Computed values

When substitutional Ni on the Cu site at the 1/2⟨110⟩ edge dislocation in copper (Cu) in Fm-3m (1/2⟨110⟩(111) slip system, dislocation line along ⟨112⟩, one defect every 8.7 Å along the dislocation) is calculated with PBEsol, the Ni nearest-neighbour distance in bulk is 2.5 Å and the Löwdin charge of Ni in the bulk is 0.01 e.

When Ca-doped SrTiO₃ perovskite (4 Ca replacing Sr per 8 f.u.) ((111)-oriented film, 0% biaxial epitaxial strain, one SQS supercell, P1 symmetry, apc ≤ bpc ≤ cpc) is calculated with PBEsol on r2SCAN+rVV10 geometries (remark: this method missed its lab check), the electronic contribution to the permittivity along a is 6.12, the relative permittivity at optical frequencies for E ∥ b is 6.09 and the optical dielectric constant along the c axis is 5.61.

When the gas-phase reaction Ru(C2H5)Cp(CO) + Si(CH3)(OSiH3)3 → Ru(Si(OSiH3)3)(C2H5)(CH3)Cp(CO) (second reactant: a molecular model of a methyl; surface modeled: a low-k organosilicate) is calculated with ωB97M-V//ωB97X-D3(BJ) (remark: another of the model's groups binds in the highest saddle, which may lie too low), the Eckart-barrier tunneling enhancement factor at the highest saddle point at 100 °C is 1, the Eckart-barrier tunneling enhancement factor at the highest saddle point at 200 °C is 1, the Eckart-barrier tunneling enhancement factor at the highest saddle point at 300 °C is 1 and the Eckart-barrier tunneling enhancement factor at the highest saddle point at 400 °C is 1.

When Si on In's site next to a vacancy of In in zinc-blende InP in F-43m (charge -2, Cs symmetry, local vibrational mode: the 3rd highest of 6 found about its light atoms) is calculated with HSE06 at r2SCAN's lattice (remark: further local modes may be missing), the harmonic mode frequency ω (64-site supercell, Brillouin zone sampled at one point) is 397 cm-1.